First-principles data

triclinic C₁₂H₁₉N₃O₂ (space group No. 2) by r²SCAN+rVV10 → elastic constant (C45) -0.8 GPa, elastic constant (C46) -1.5 GPa, elastic constant (C56) 1.6 GPa
monoclinic Ba₂SnTe₃ (space group No. 15) by r²SCAN+rVV10 → elastic constant (C46) -1.8 GPa
BaF3 (space group R-3m) by r2SCAN meta-GGA → elastic constant (C11) 121 GPa, elastic constant (C12) 51.7 GPa, elastic constant (C13) 31.7 GPa, elastic constant (C33) 151 GPa, elastic constant (C44) 24.6 GPa, elastic constant (C14) 17.7 GPa
monoclinic ordered Mg₀.₅Zn₀.₅SiO₃ (space group No. 15) by r2SCAN meta-GGA → elastic constant (C44) 83.1 GPa, elastic constant (C55) 55.9 GPa, elastic constant (C66) 65.9 GPa, elastic constant (C15) 25.7 GPa, elastic constant (C25) 25.5 GPa, elastic constant (C35) 27.4 GPa
KZn2(BO3)Cl2 (space group R32) by r2SCAN meta-GGA → elastic constant (C11) 95.9 GPa, elastic constant (C12) 38.2 GPa, elastic constant (C13) 19.3 GPa, elastic constant (C33) 28.4 GPa, elastic constant (C44) 7.0 GPa, elastic constant (C14) 3.2 GPa
monoclinic Ba₃SbAs (space group No. 14) by r²SCAN+rVV10 → elastic constant (C46) 2.1 GPa
tetragonal BaMg₆Si₂ (space group No. 123) by r2SCAN meta-GGA → elastic constant (C11) 93.2 GPa, elastic constant (C12) 21.6 GPa, elastic constant (C13) 29.2 GPa, elastic constant (C33) 71.2 GPa, elastic constant (C44) 40.6 GPa, elastic constant (C66) 41.6 GPa
Sc8Co2Sn (space group C2/m) by r2SCAN meta-GGA (remark: elastically unstable) → elastic constant (C44) 6.5 GPa, elastic constant (C55) 33.4 GPa, elastic constant (C66) 8.3 GPa, elastic constant (C15) -7.2 GPa, elastic constant (C25) 0.3 GPa, elastic constant (C35) 7.3 GPa